DFT results

| compound | theory | remark | energy of the transition state for crossing the sheet, with the free atom as zero [eV] | energy of the penetration transition state referenced to the adatom on the pristine sheet [eV] |
|---|---|---|---|---|
| single Hf atom on S-deficient freestanding monolayer 1T-ZrS2, with a closest pair of S atoms removed from the top and bottom surfaces | RPBE on r2SCAN+rVV10 geometries | the same calculation in r2SCAN+rVV10 missed its lab check; includes a lasting relaxation of the sheet; the empty opening is metastable | -3.31 | 1.66 |